thermal ALD cycle Ru(dmbd)(CO)<sub>3</sub> / purge / (CH<sub>3</sub>)<sub>3</sub>CNH<sub>2</sub> / purge for Ru on Ru(0001), doses: 10 Pa for 2 s then 100 Pa for 10 s, with 5 s purges, dmbd: 2,3-dimethylbutadiene by a mean-field microkinetic model on optB88-vdW//rev-vdW-DF2 (worse than guessing on published processes) (remark: this model missed its lab check; the model has no sink for the precursor's carbon, so any that stays limits growth; no growth of Ru, with solid C favoured; that may be false, as this functional puts deposition too far uphill) → net GPC (Ru, 100 °C) 0.00 atoms/nm², net GPC (Ru, 200 °C) 0.00 atoms/nm², net GPC (Ru, 300 °C) 0.00 atoms/nm²